First-principles data

[r²SCAN+rVV10] amorphous SiO2 surface model (OH coverage = 4.1 nm⁻²), band of the bend of CH bonded to two C and Hf (the 6th highest in wavenumber of 6 such; 3 modes per cell) at the reacting site after the step O-H* + O-Hf(C5H5)(NMe2)2* → (O)2Hf(C5H5)(NMe2)* + HNMe2 (earlier: HfCp(NMe2)3 binds at O-H and loses NMe2 as HNMe2), A_cell = 1.5 nm² (remark: such values missed their lab check in r2SCAN+rVV10; one small patch, and a learned potential made the glass; the product may have lower forms): harmonic frequency ω of the band's lowest-frequency mode = 815 cm-1, highest harmonic frequency in the band = 842 cm-1, harmonic IR band position for out-of-plane polarization = 828 cm-1, harmonic wavenumber for an electric field parallel to the surface = 833 cm-1
[r²SCAN+rVV10] H-terminated Si(001)-(2×1), band of the scissor of SiH2 bonded to two Si (2 modes per cell) at the reacting site before the step H* + H* → H2(g) (with both atoms from the first of two neighbouring top atoms that aren't dimerised (SiH-H and SiH-H); each site atom also has an outer H), A_cell = 2.4 nm²: harmonic frequency ω of the band's lowest-frequency mode = 902 cm-1, highest harmonic frequency in the band = 921 cm-1, harmonic IR band position for out-of-plane polarization = 921 cm-1, harmonic wavenumber for an electric field parallel to the surface = 902 cm-1